DFT results

When Ge$_5$C$_3$ [Cm] (+2% biaxial (001) strain at constant perpendicular cell length) is calculated with DFT (PBEsol) (remark: without LO-TO splitting), the highest optical phonon frequency at Γ is 914 cm⁻¹.
When WPt$_2$ [Immm] (under an applied pressure of 12 GPa) is calculated with DFT (r2SCAN) (remark: without LO-TO splitting), the highest optical phonon frequency at Γ is 202 cm⁻¹.
We ran DFT (PBEsol) on β-TeO$_3$ (+1.6% (10$\bar{1}$0) biaxial strain) (remark: without LO-TO splitting) and found that its highest optical phonon frequency at Γ is 769 cm⁻¹.
When MgVO$_3$ [Cmcm] (-0.8% (100) biaxial strain) is calculated with hybrid DFT (HSE06) (remark: without LO-TO splitting), the highest optical phonon frequency at Γ is 1034 cm⁻¹.